Simulation summary

Formula & Case & Method & Remark & Solute binding energy at the most stable site relative to a substitutional site in bulk Mo, negative if bound [eV] \\
\hline
Ca at the Σ5 (310)/[001] symmetric tilt GB in body-centred cubic Mo & solute coverage of one atom per 0.78 nm² & RPBE & the same calculation in r2SCAN missed its lab check & -0.98 \\